Crystal & Symmetry & System & Functional & Remark & Result \\
\hline
In-Ga-O in the amorphous phase (In:Ga at. ratio 1:2) & - & O atom (bonded to 2 In and 2 Ga; 3.45 Å from the defect) at an O vacancy holding two H (charge 0; as two H on metals; the missing O was bonded to 3 Ga; nearest metals Ga at 1.9 Å, Ga at 2.3 Å, Ga at 2.7 Å, Ga at 3.0 Å and Ga at 3.3 Å) & DFT (r2SCAN) & such values missed their lab check; a learned potential made the glass; includes a lasting rearrangement of the glass & ¹⁷O quadrupole coupling C_Q (eQV_zz/h) 2.53 MHz; EFG asymmetry parameter η 0.87 \\
alpha-Al2O3 & R-3c & C on Al's site next to a vacancy of O, net spin 0 μB at charge +3 and 1 μB at charge +2, in a metastable form at charge +2 & DD-r2SCAN & it has rearranged away from the named sites; one charge is never the lowest (negative U); an unsure charge correction; such barriers missed their lab check, and real ones can be far lower & non-radiative electron-capture barrier by Marcus theory, starting from charge state +3 1.45 eV; classical hole-capture energy barrier from the crossing of the configuration-coordinate curves, initial charge +2 1.55 eV; nonradiative hole capture barrier in the Marcus approximation, charge state +2 before capture 1.49 eV \\
Ru2Al3 & #139 & tin impurity atoms dissolved, Δμi ≤ 0 and vacancy E_f ≥ 0 as the only bounds on the rich limits, no limits from other compounds & DFT (r2SCAN) & this method missed its lab check; this route is in doubt & Q (V_Ru mechanism, equilibrium, Ru-rich, from the most stable site) 8.58 eV; equilibrium activation energy Q for diffusion via Al vacancies in the Ru-rich limit, measured from its lowest-energy site 3.22 eV; equilibrium activation energy Q for diffusion via Ru vacancies in the Al-rich limit, measured from its lowest-energy site 3.78 eV; Q (V_Al mechanism, equilibrium, Al-rich, from the most stable site) 4.80 eV \\
RhCl(PF3)2 on Rh(111) with 5.1 preadsorbed O atoms per nm² & - & slab area 1.57 × 10⁻¹⁴ cm² per cell & rev-vdW-DF2 & this method missed its lab check on clean surfaces & adsorption energy (negative values indicate binding) -2.65 eV \\